Calculated properties

PBEsol run on RuTa2CN2 (Pm) finished: DOS within ~0.2 eV of E_F = 0.497 states/eV per atom, Drude plasma energy ħω_p averaged over directions = 2.913 eV, ρ_0λ averaged over transport directions = 16.73 10⁻¹⁶ Ω m²
SG4 run on calcium yttrium copper sulfide (CaYCuS3) (C2/m) finished: V/N = 20.1 Å³/atom
HSE06 run on ScVO4 (P2/c) finished: average distance from the Sc site to its 6 nearest neighbors = 2.191 Å
SevenNet-l3i5 (machine-learned potential) run on lanthanum copper zinc germanide (LaCuZnGe2) (I-4m2) finished: enthalpy of formation = -0.53 eV/atom